DFT results

| Compound | Space group | System | Method | Remark | Result |
|---|---|---|---|---|---|
| Pca2_1 Hf0.5Zr0.5O2(001) ferroelectric capacitor with VN(110) top and bottom electrodes in short circuit | - | 8 cation planes thick, ordered alloy, rock-salt VN strained to fit the film, single domain, polarization counted from cubic fluorite | r2SCAN+rVV10 | this method missed its lab check; the electrode is strained by up to 6.4%; an electrode reconstructed; an interface reacted; includes any change in the interface's bonding | change in electron Schottky barrier height on polarization reversal (P away from minus toward the electrode) 0.15 eV; effective screening length λ 0.013 Å |
| ruthenium monosilicide | Pm-3m | lithium diffusion via vacancies, on Si's site, paired with a vacancy of Si | RPBE on r2SCAN geometries | not checked against measurements; activation energies built on it missed their lab check | migration barrier in all three dimensions 2.10 eV; E_saddle,max (solute hops) − E_min (solute–vacancy pair) 2.10 eV |
| non-crystalline In-Ga oxide of metal composition In:Ga = 1:5 | - | O atom (neighbours Ga at 1.86 Å (which has 5 O), Ga at 1.87 Å (4 O), Ga at 1.90 Å (5 O); 3.82 Å from the defect) at an O vacancy (charge 0; the missing O was bonded to 3 Ga; nearest metals Ga at 1.5 Å, Ga at 1.8 Å, Ga at 2.1 Å, Ga at 3.2 Å and Ga at 3.5 Å), 1 eV broadening, energy scale calibrated to ZnO's measured peak | r2SCAN with a full core hole | such values missed their lab check; a learned potential made the glass | energy of the 5th of 5 peaks in the oxygen K-edge X-ray absorption spectrum 545.5 eV |
| germanium | Fd-3m | periodically ordered alloy containing 1 O_Ge per 16 Ge lattice sites, neutral Ge15O cell of symmetry Imm2 | PBEsol | - | average lattice parameter a referred to the host unit cell 5.724 Å; average lattice parameter b of the host cell 5.609 Å; average lattice parameter c referred to the host unit cell 5.609 Å; mean angle between the b and c axes of the host cell 88.91 deg |
| 4H-SiC | P63mc | S on C's site, 4H polytype, charge +1, spin 1/2, on the hexagonal site of C, about Cs symmetry, nucleus: Si with 4 C at 1.88 to 1.89 Å, 2.71 Å from the atom with the most spin, mean of 2 alike | HSE06 | rough, as it's sensitive to the k-mesh; the isotropic part lacks core polarization | eigenvalue of A(²⁹Si) closest to zero -17.5 MHz; median-magnitude eigenvalue of A(²⁹Si) -17.7 MHz; ²⁹Si principal hyperfine coupling constant of largest magnitude -22.2 MHz |
| added oxygen atom in amorphous TaC | - | in one cell, at the most stable site, with nearby atoms Ta 2.02, Ta 2.02, Ta 2.06 Å away | r²SCAN | a most stable site has a host atom moved to another place, and a lower one may have been missed; a learned potential made the glass | vibrational frequency ν_min of O (lowest of 3 modes, fixed host) 216 1/cm; frequency of the second-lowest of the three oxygen vibrational modes with the host held fixed 451 1/cm; vibration frequency of the stiffest of the three oxygen modes in a static host 677 1/cm |
| adsorbed CH3OH on Mo(110) with preadsorbed (CH3)3CN at 2.9 per nm² | - | 1.75 nm² cell | optB88-vdW//rev-vdW-DF2 | the same calculation in rev-vdW-DF2 missed its lab check on clean surfaces | E_ads (negative if bound) -0.55 eV |
| transgranular (lattice) diffusion of Au in fcc Rh | - | - | RPBE | the same calculation in r2SCAN missed its lab check | migration energy of the substitutional gold–rhodium vacancy complex 1.74 eV |
| regular Hf atom (as a self-trapping site) near the interface of HfO2/SiO2 on Si(110) | - | 0.5 Å into the amorphous SiO2 from interface 3, the second interface of SiO2 with HfO2, at a site bonded to 5 O | HSE06 | one site in one model | net spin magnetic moment in charge state 0 0.00 Bohr magnetons |
| Nb4N3 | I4/mmm | Bi migration by the vacancy mechanism, on Nb's site, paired with a vacancy of Nb | PBEsol on r2SCAN geometries | the same calculation in r2SCAN missed its lab check | activation energy for diffusion with a frozen-in vacancy concentration 2.92 eV |
| the aqueous cleavage of the Si-O bond of Si(CH3)F2-OSiH3 (a cluster model of a low-k organosilicate) by HF | - | 3 further explicit waters, etchant at 1 mol/L, associative path | ωB97M-V/C-PCM//B3LYP-D4 | this method missed its lab check | ΔG‡(25 °C, largest rise from reactants or any earlier minimum) 62.0 kJ mol⁻¹; log10 of the Eyring rate constant per bond (s⁻¹) at 25 °C and 1 M etchant 1.9 |
| α-cristobalite SiO2(101) with 4.9 single silanols per nm² | - | band of the twist of CH2 bonded to C and O (mixed with the rock of CH3 bonded to C; 3 modes per cell) at the reacting site after the step O-H* + Hf(OEt)4 → O-Hf(OEt)3* + EtOH, 1.6 nm² cell | rev-vdW-DF2 | such values missed their lab check in r2SCAN+rVV10; the product may have lower forms | intensity-weighted mean harmonic frequency 1259 1/cm |
| one Ti atom on substrate-free monolayer 1H-MoTe2 with an isolated O_Te point defect in the top Te sublayer | - | - | r2SCAN+rVV10 | this method missed its lab check; at its deepest site the atom has taken the place of one Mo, which it pushed off | Eb at the lowest-energy site, relative to the free atom (positive = bound) 5.19 eV; relative energy of the deepest site (zero: Ti atom in its bulk) -0.32 eV; lowest-energy-site energy with respect to an adatom on the pristine monolayer -3.37 eV |
| organosilicate glass (SiCOH) with one methyl group to each Si (modelled as Si22C22O33H66) | - | reaction Si-CH3 + HBr → Si-Br + CH4 of one molecule with one Si-CH3 bond, at one 1.84 Å bond picked as typical, with the attacked Si bonded to O at 1.63, O at 1.63, O at 1.63 and C at 1.84 Å, and the leaving C to 3 H and 1 Si at angles of 111°, 111° and 111° to the bond, at the transition state | r2SCAN+rVV10 | the glass is a bond-switching model | net atomic charge on the attacked Si (Bader) 3.15 e; Bader charge on the leaving C atom -0.27 e; net Bader charge on the reacting molecule's Br -0.70 e; Bader charge on the transferred H atom -0.05 e |
| amorphous Si3N4 slab bearing 4.3 NH2 and 4.3 NH per square nanometer of surface | - | etch step (*N)2(*NH)Si(NH2) + HF(g) → (*N)(*NH)SiF(NH2) + *NH (HF breaking the Si-N back bond (to *N)), at the Si that starts bonded to N at 1.71, N at 1.71, N at 1.81 and N at 1.85 Å, whose 1.85 Å bond breaks, 1.16 nm² cell | r2SCAN+rVV10 | one patch of a glass that a learned potential made; one site of one small amorphous model; the surface is metastable, as it has a lower form | theoretical Eg of the thin slab before reaction, surface states included 3.74 eV |
| interstitial H in amorphous In-Sn-Zn oxide (In:Sn:Zn = 3:1:2) | - | 145-atom sample no. 2 | HISS + transition-state theory with r2SCAN prefactors | a learned potential made the glass; the activation energy is too high, to judge by measurements on In-Ga-Zn oxides | log10 of the defect diffusivity in cm²/s, charge +1, 100 °C -16.0; log10 of the defect diffusivity in cm²/s, charge +1, 200 °C -13.1; log10 of the defect diffusivity in cm²/s, charge +1, 300 °C -11.2; log10 of the defect diffusivity in cm²/s, charge +1, 400 °C -9.9 |
| vapor-phase conversion of RuH2(PF3)3 and N2O to RuH2(O)(PF3)3 and N2 via oxygen transfer | - | - | transition-state theory with Eckart tunneling on r2SCAN-D4//ωB97X-D3(BJ) | the same calculation in ωB97M-V missed its lab check on rates; needs a change of spin, so may be far slower; a far lower saddle may exist | base-10 logarithm of the bimolecular rate constant in cm³ molecule⁻¹ s⁻¹ for the singlet path at 100 °C in the high-pressure limit -28.6; base-10 logarithm of the bimolecular rate constant in cm³ molecule⁻¹ s⁻¹ for the singlet path at 200 °C in the high-pressure limit -25.3; base-10 logarithm of the bimolecular rate constant in cm³ molecule⁻¹ s⁻¹ for the singlet path at 300 °C in the high-pressure limit -23.1; base-10 logarithm of the bimolecular rate constant in cm³ molecule⁻¹ s⁻¹ for the singlet path at 400 °C in the high-pressure limit -21.6 |
| aqueous H2O2/HF oxidation of the Si-H bond, with Si(SiH3)(OH)2-H as a cluster model of silicon | - | 3 further explicit waters, etchant at 1 mol/L, its parts already together, multistep oxidation | LC-ωPBE-D3(BJ)/SMD//B3LYP-D4 | this method missed its lab check | reactant-complex free energy at 25 °C, referenced to the free reactants 15.0 kJ mol⁻¹; ΔG‡(TS1) relative to separated reactants (Si–O formation + 2 H transfers, 25 °C) 67.2 kJ mol⁻¹; free energy ΔG of the reaction intermediate referenced to infinitely separated reactants (adduct, 25 °C) 65.0 kJ mol⁻¹; free energy of the second transition state with respect to the isolated reactants, H–O bond making, Si–H bond breaking, O–O bond breaking and 2 H transfers, 25 °C 131.5 kJ mol⁻¹; free energy of the product complex with respect to the isolated reactants at 25 °C -458.9 kJ mol⁻¹ |
| hafnium zirconate | Pc | N_O–Y_Hf complex, polar orthorhombic phase, Hf and Zr in alternate (001) planes, charge +3, spin 1/2, on the O site with 2 Hf and 1 Zr at a mean 2.11 Å, about C1 symmetry, nucleus: Y with 7 O at 2.09 to 2.77 Å and 1 N at 2.34 Å, part of the defect, 2.34 Å from the atom with the most spin | r2SCAN on HSE06 geometries | - | net spin within the atom's Voronoi cell 0.021 electrons |
| Nb_3 on clean ZrN(100) | - | lowest form found, unreacted with the surface | PBEsol | the same calculation in r2SCAN+rVV10 missed its lab check | energy gain per atom on clustering of isolated adatoms (positive if clustering is favourable) 1.24 eV; energy cost of splitting off one atom as an isolated adatom 1.41 eV; formation energy per atom relative to the bulk metal 1.91 eV |
| BaTiO3 (perovskite, 8 f.u.) with 1 La-for-Ba and 1 Li-for-Ba substitutions | - | lowest arrangement found, stress-free, space group P4mm, pseudocubic axes a ≤ b ≤ c, single domain at 0 K and fixed strain | PBEsol | the same calculation in r2SCAN+rVV10 missed its lab check; the cell is polar, so this may be a frozen ferroelectric's response | large-signal εr (E ∥ b, ±1 MV/cm) 190; b-axis polarisation at 1 MV/cm relative to zero field 16.71 μC cm⁻²; energy storage density at 1 MV/cm along b 5.24 J/cm³ |
| dissociation of adsorbed Zr(CH3O)(CH3) into adsorbed Zr(CH3O) and CH3 on Si-terminated ZrSi2(021) (lattice parameters c < a < b) | - | - | optB88-vdW//rev-vdW-DF2 | this method puts whole depositions too far uphill | ΔEr (each adsorbed species calculated separately) -0.75 eV |
| P-stacked heterobilayer of GaSe-structured AlSe over PtSe2 with the AbC BccB stacking sequence | - | sites lettered from the bottom, anions in capitals, strained to a common lattice | r2SCAN+rVV10 | not checked against measurements | VBM energy at 0.24 of the way from Γ to K, with the vacuum level above the slab set to zero -5.665 eV; contribution of layer 1 from the bottom to the valence band maximum 64 %; contribution of layer 2 from the bottom to the valence band maximum 36 %; conduction band edge position Ec relative to the upper vacuum level, at 0.48 of the way from the zone center to M -4.243 eV; layer-resolved CBM weight (layer 1, numbered bottom to top) 97 %; layer-resolved CBM weight (layer 2, numbered bottom to top) 3 % |
| In–N bond cleavage in In(OH)F(H2O)-NHIn(OH)2(H2O) (a cluster model of InN) by HCl in aqueous solution | - | 3 further explicit waters, etchant at 1 mol/L, its parts already together, a path on which the metal first binds the new group | LC-ωPBE-D3(BJ)/SMD//B3LYP-D4 | this method missed its lab check; the change with temperature is unreliable; the metal has fewer neighbors than in many solids, so may react far more easily than its film; the metal may hold too few waters; ωB97M-V's barriers on metals are below measured ones; forms with a further bridge, which can be much lower, were left out | lg(k/s⁻¹) per bond from Eyring theory at 80 °C and c(preassociated etchant) = 1 mol/L 2.8 |